DFT results

EAM (force field) gives a (0001)-oriented PtAu₈Ag₆ surface (R-3) (11.6 Å film) a specific surface energy of 1.08 J/m^2. HSE06 hybrid DFT predicts that the (100) surface of CaHOF (Pmn21) (8.8 Å film) has a specific surface energy of 0.80 J/m^2. SevenNet-0 (machine-learned potential) gives a (110)-oriented BaAuO₂ surface (C2/m) (20.6 Å film) a specific surface energy of 0.53 J/m^2. r2SCAN meta-GGA predicts that a (010)-oriented Cs₂In₂As₂O surface (C2/m) (6.5 Å film) has a specific surface energy of 0.48 J/m^2. HISS+SOC gives a (110)-oriented NaLi₂Sb surface (Fm-3m) (16.7 Å film) (remark: doubtful: it includes the strain energy of another functional's geometry) a specific surface energy of 0.51 J/m^2. PET-OMat-S (machine-learned potential) gives a (101)-oriented Ir₄CoAl₅ surface (P4/mmm) (11.6 Å film) a specific surface energy of 2.61 J/m^2. DFT (PBEsol) predicts that a (010)-oriented PdAu₄Al surface (Amm2) (6.0 Å film) has a specific surface energy of 1.37 J/m^2. r2SCAN meta-GGA predicts that a (010)-oriented Pd₂Bi surface (Cmc2₁) (18.2 Å film) has a specific surface energy of 0.88 J/m^2. r2SCAN meta-GGA predicts that a (110)-oriented TiNb surface (P4/nmm) (9.2 Å film) has a specific surface energy of 2.03 J/m^2. DFT-LDA predicts that the (110) surface of MnBiO4 (I41/amd) (10.2 Å film) (remark: doubtful: it includes the strain energy of another functional's geometry) has a specific surface energy of 0.58 J/m^2. r2SCAN meta-GGA predicts that a (010)-oriented Sr₅AgO₆ surface (C2/m) (5.3 Å film) has a specific surface energy of 1.40 J/m^2. MACE-MPA-0 (machine-learned potential) predicts that the (010) surface of Fe3Al2 (Fdd2) (6.1 Å film) (remark: doubtful: the cells may differ in a second way, such as a distortion that only some of them made, so their differences needn't come from the stated change) has a specific surface energy of 1.82 J/m^2. r2SCAN meta-GGA gives a (100)-oriented ordered Sr₀.₂Ca₀.₈S surface (C2/m) (17.5 Å film) a specific surface energy of 1.32 J/m^2. r2SCAN+SOC gives a (100)-oriented Zr₂TiN surface (Immm) (8.2 Å film) (remark: doubtful: it includes the strain energy of another functional's geometry) a specific surface energy of 2.38 J/m^2. DFT (PBEsol) predicts that a (100)-oriented Pd₈SbSe₂ surface (C2/m) (13.9 Å film) has a specific surface energy of 0.73 J/m^2. r2SCAN+SOC predicts that the (110) surface of Cu2SnS2Se (Cmc21) (5.8 Å film) has a specific surface energy of 0.43 J/m^2. r2SCAN meta-GGA predicts that a (110)-oriented Cs₂Ni₃S₄ surface (Fmmm) (10.1 Å film) has a specific surface energy of 0.77 J/m^2. SevenNet-l3i5 (machine-learned potential) predicts that a (100)-oriented AuSb surface (Pnma) (12.3 Å film) has a specific surface energy of 0.37 J/m^2. r2SCAN meta-GGA gives the (10-11) surface of Ta2Nb2C3 (R-3m) (10.7 Å film) (remark: doubtful: the cells may differ in a second way, such as a distortion that only some of them made, so their differences needn't come from the stated change) a specific surface energy of 3.03 J/m^2. AM05 predicts that a (100)-oriented β-zirconium monosilicide surface (11.2 Å film) (remark: doubtful: it includes the strain energy of another functional's geometry) has a specific surface energy of 2.61 J/m^2. N12-SX predicts that a (100)-oriented Cs₂MgCl₄ surface (I4/mmm) (7.6 Å film) (remark: doubtful: it includes the strain energy of another functional's geometry) has a specific surface energy of 0.20 J/m^2. PET-OMAD-S (machine-learned potential) gives a (110)-oriented post-perovskite calcium stannate surface (6.0 Å film) a specific surface energy of 1.30 J/m^2. SevenNet-0 (machine-learned potential) predicts that a (100)-oriented Sr₂MnTeO₆ surface (I4/m) (5.6 Å film) (remark: not the ground state) has a specific surface energy of 0.84 J/m^2. DFT-LDA gives the (0001) surface of Fe3Ni (R-3m) (6.5 Å film) (remark: doubtful: it includes the strain energy of another functional's geometry) a specific surface energy of 3.10 J/m^2. DFT-LDA predicts that a (010)-oriented ordered Cd₀.₇₅Hg₀.₂₅O surface (Pmn2₁) (12.7 Å film) (remark: doubtful: it includes the strain energy of another functional's geometry) has a specific surface energy of 0.92 J/m^2. r2SCAN+D3(BJ) predicts that a (110)-oriented half-Heusler lithium zinc arsenide surface (F-43m) (8.3 Å film) has a specific surface energy of 0.79 J/m^2. DFT (PBEsol) gives a (010)-oriented LaTaN₂O surface (P2₁/m) (7.8 Å film) a specific surface energy of 1.03 J/m^2. r2SCAN+SOC gives a (11-20)-oriented InAsF₆ surface (R-3) (7.6 Å film) (remark: doubtful: it includes the strain energy of another functional's geometry) a specific surface energy of 0.09 J/m^2. HISS+SOC predicts that a (010)-oriented ordered GaP₀.₇₅Sb₀.₂₅ surface (Cm) (4.0 Å film) (remark: doubtful: it includes the strain energy of another functional's geometry) has a specific surface energy of 0.59 J/m^2. r2SCAN+SOC predicts that the (001) surface of NbWB (Cmcm) (7.9 Å film) has a specific surface energy of 3.84 J/m^2. HSE06 hybrid DFT gives a (110)-oriented RuPt₈ surface (I4/mmm) (11.7 Å film) (remark: doubtful: it includes the strain energy of another functional's geometry) a specific surface energy of 1.87 J/m^2. r2SCAN meta-GGA gives a (100)-oriented WMo₁₀ surface (C2/m) (14.3 Å film) a specific surface energy of 3.27 J/m^2.